{"formula": "Ba5GaRh2O11", "sg": "Pnma", "xc": "hybrid DFT (HSE06)", "highest Rh on-site moment magnitude within atom-centered spheres [μ_B]": 0.90, "highest O on-site moment magnitude within atom-centered spheres [μ_B]": 0.24}
{"formula": "K4MnO4", "sg": "P-1", "xc": "hybrid DFT (HSE06)", "highest Mn on-site moment magnitude within atom-centered spheres [μ_B]": 2.40}
{"formula": "Pb2V3O9", "sg": "P1", "xc": "hybrid DFT (HSE06)", "highest V on-site moment magnitude within atom-centered spheres [μ_B]": 0.72}
{"formula": "IrN2Cl4", "sg": "P-1", "xc": "hybrid DFT (HSE06)", "highest Ir on-site moment magnitude within atom-centered spheres [μ_B]": 0.49, "highest Cl on-site moment magnitude within atom-centered spheres [μ_B]": 0.17}